Calculated properties

Within PBEsol, the band of the skeletal bend at CH bonded to two C (mixed with the C-C stretch of CH bonded to two C; skeletal bend at C bonded to two C and Si; the highest in wavenumber of 3 such; one mode per cell) at the reacting site after the step O-H* + SiPh(OMe)3 → O-SiPh(OMe)2* + MeOH on SiO2 (amorphous, surface OH: 4.1 nm⁻²) (cell area 1.5 nm²) (remark: not checked against measurements; one small patch, and a learned potential made the glass; the product may have lower forms) is found to have an IIR per cell (E ⊥ surface) of 8.3 km/mol.